DFT results

- free-standing HfO2 slab (parent phase: tetragonal P42/nmc, orientation: (001), cation layers: 4), hkl relative to a 3.6 Å × 3.6 Å × 5.2 Å cell, unpassivated: r2SCAN+rVV10 (remark: not checked against measurements; it may have no barrier to the lower form; only metastable) average bond distance in metal layer 1 counting inward from the surface (mean of top and bottom) 2.038 Å, average bond distance in metal layer 2 counting inward from the surface (mean of top and bottom) 2.092 Å
- free-standing (001) slab of polar orthorhombic (Pca21) ZrO2 with 8 cation layers, polar axis [001], positive face: F⁻ added, negative face: O → F, 1 each per 27 Å²: r2SCAN+rVV10 (remark: not checked against measurements) mean bond length in cation plane 1 from the P+ surface 2.077 Å, mean bond length in cation plane 2 from the P+ surface 2.158 Å, mean bond length in cation plane 3 from the P+ surface 2.150 Å, mean bond length in cation plane 4 from the P+ surface 2.149 Å, mean bond length in cation plane 5 from the P+ surface 2.149 Å, mean bond length in cation plane 6 from the P+ surface 2.149 Å
- freestanding Hf0.5Zr0.5O2 membrane with (111) faces and 5 cation layers, derived from the centrosymmetric Pbcn polymorph, Miller indices referred to a 4.9 × 5.7 × 5.2 Å cell, alternating Hf and Zr planes, 2 H2O adsorbed per 48 Å² cell on each surface: r2SCAN+rVV10 (remark: not checked against measurements; sensitive to the arrangement of H) ⟨d_bond⟩ in cation layer 1 from the higher-E_vac face 2.081 Å, ⟨d_bond⟩ in cation layer 2 from the higher-E_vac face 2.089 Å, ⟨d_bond⟩ in cation layer 3 from the higher-E_vac face 2.088 Å, ⟨d_bond⟩ in cation layer 4 from the higher-E_vac face 2.089 Å, ⟨d_bond⟩ in cation layer 5 from the higher-E_vac face 2.083 Å